Calculated properties

Cu2InAlTe4 (space group I-42m) / r2SCAN+rVV10 / rms thermal displacement of Cu atoms parallel to c at 298 K: 0.136 Å / root mean square atomic displacement (Cu, ⊥ c, 298 K): 0.130 Å / rms thermal displacement of In atoms parallel to c at 298 K: 0.117 Å / root mean square atomic displacement (In, ⊥ c, 298 K): 0.115 Å / rms thermal displacement of Al atoms parallel to c at 298 K: 0.106 Å / root mean square atomic displacement (Al, ⊥ c, 298 K): 0.109 Å